Simulation summary

Task: estimate the a symmetry test for polarity (on r²SCAN's structure) result for Cs$_{2}$ZrB$_{2}$O$_{6}$ (No. 166).
Answer: ideal switching field 0 MV/cm

Q: What does a symmetry test for polarity (on r²SCAN's structure) give for BiCsO$_{2}$ (No. 15)?
A: The ideal switching field is 0 MV/cm.